Computed values

| Formula | Case | Method | Remark | Total cross section for ionization by electron impact at 12 eV [Å²] | Total cross section for ionization by electron impact at 15 eV [Å²] | Total cross section for ionization by electron impact at 20 eV [Å²] | Total cross section for ionization by electron impact at 30 eV [Å²] | Total cross section for ionization by electron impact at 50 eV [Å²] | Total cross section for ionization by electron impact at 70 eV [Å²] |
|---|---|---|---|---|---|---|---|---|---|
| gaseous SF4Cl | name: chlorotetrafluorosulfur | binary-encounter-Bethe (BEB) theory on Hartree-Fock orbitals with an ωB97M-V threshold | not checked against measurements | 0.0489 | 0.375 | 1.42 | 4.02 | 7.07 | 8.30 |
| gaseous LuBr3 | name: lutetium tribromide | binary-encounter-Bethe (BEB) theory on Hartree-Fock orbitals with an ωB97M-V threshold | not checked against measurements; Hartree-Fock's electronic state may differ from DFT's | 0.319 | 3.10 | 7.14 | 11.6 | 14.7 | 15.0 |